ZrTa2C3 in C2/m, #12, Sc-on-Zr substitution, Sc doping level: 16.7% by DFT (PBE) -> lattice constant a 5.562 Å, lattice constant b 9.620 Å, lattice constant c 5.573 Å, mean distance from the doped site to its 6 nearest neighbours 2.303 Å, change in volume per atom -0.341 %
inverse Heusler Mn2CoAl, (110) facet, 8.0 Å slab by PBE+D2 (remark: doubtful) -> work function 4.82 eV
BeMgO2 in P3m1, #156, (11-20) facet, 4.5 Å slab by DFT (PBEsol) (remark: doubtful: it includes the strain energy of another functional's geometry) -> surface energy 1.23 J/m2
TaWC in P3m1, #156, (11-20) facet, 4.6 Å slab by r²SCAN+rVV10 -> surface energy 3.89 J/m2
W2Mo2S5Se3 in Cm by PET-MAD-S 1.6+D3(BJ) (machine-learned potential) -> volume 18.8 Å³/atom
chalcopyrite MgSiP2 in I-42d, (110) surface, 4.1 Å film by DFT (PBEsol) -> mean distance to the nearest neighbour 2.234 Å, distance between the film's outermost nuclei 2.992 Å, shortest distance between two atoms 2.123 Å
antimony selenide in Pnma, #62, isolated sheet, 1L by PET-OMat-S+D3(BJ) (machine-learned potential) -> cleavage energy 0.53 J/m2
titanium dioxide in P6_222, #180, (10-11) facet, 3.9 Å slab by DFT (r2SCAN) -> electron affinity 4.72 eV; vs experimental value: TiO2 (rutile, P42/mnm): electron affinity = 4 eV (single crystal, derived from Au barrier height, assuming effective mass 9 m0, Au Schottky barrier)
alpha-GeSe in Pnma, neutral Ge interstitial, 32-atom cell by rVV10 -> calculated gap between filled and empty levels 0.000 eV
TiMo2CrB4 in Amm2, #38, neutral vacancy on the Mo sublattice, 24-atom cell, μ_i = μ_i(pure element) by PET-OMat-S (machine-learned potential) -> formation energy 3.42 eV
In2Ga3As5 in R3m, (11-20) surface, 6.2 Å film by optB88-vdW (remark: doubtful: it includes the strain energy of another functional's geometry) -> surface energy 0.64 J/m2
TiNiGe2 in Pmn21, (100) surface, 7.7 Å film by DFT (LDA) -> density of states within about 0.2 eV of the Fermi level 0.622 states/eV per atom
YIn3, (111)-cut slab, around 11 Å in thickness by HSEsol -> calculated band gap 0.00 eV
ferroelectric orthorhombic zirconia, (100) facet, 7.9 Å slab by DFT (PBE) (remark: doubtful: it includes the strain energy of another functional's geometry) -> surface energy 1.18 J/m2; vs experimental value: ZrO2 (amorphous): mean surface energy = 0.7 J/m² (surface enthalpy, derived from calorimetric data)
Ni2Si in Pnma, neutral Si vacancy, 24-atom cell by vdW-DF-cx -> density of states within about 0.4 eV of the Fermi level 0.485 states/eV per atom
ScZnAlO4 in R3m, (11-20) surface, 6.5 Å film by HSEsol -> electron affinity 2.36 eV
HfSnO4 in C2/m, #12 by MACE-MPA-0 (machine-learned potential) -> formation energy -2.72 eV/atom
Ge2SiN4 in Cc, #9, neutral Si-on-Ge antisite (site 2 of 2), 28-atom cell, μ_i = μ_i(pure element) by PET-MAD-S 1.6 (machine-learned potential) -> formation energy -2.46 eV
BiSbTe3 in P2/m by PET-MAD-S 1.6+D3(BJ) (machine-learned potential) -> volume 34.0 Å³/atom
PbSi2Ge3 in P3m1, #156, biaxial ε_∥ = +0.75% in (0001) ∥ {111}_cubic by rVV10 -> density of states within about 0.4 eV of the Fermi level 0.179 states/eV per atom
TaWO4 in Cmmm by DFT (r2SCAN) -> lattice constant a 7.027 Å, lattice constant b 7.066 Å, lattice constant c 2.766 Å
ordered Si2.5Ge0.5N4 in Pm, #6, neutral vacancy on the Si sublattice (site 5 of 5), 28-atom host supercell by DFT (PBE) -> net spin moment of the cell 3.951 μB
Al4P2AsSb in Cm by DFT (PBE) -> shortest distance between two atoms 2.388 Å
ordered CdTe0.25Se0.75 in P-43m, #215 by revPBE+D3(BJ) -> bulk modulus 49 GPa